Calculations on an atomically thin sheet of Se3TeV2 (biaxial in-plane strain ε = +2.4%) with PBE (remark: doubtful) yield an EA of 4.97 eV.

Calculations on Hg4InSr2Tl (R-3m) with PBE yield a near-Fermi-level density of states (DOS, window half-width ≈ 0.2 eV) of 0.482 states/eV per atom.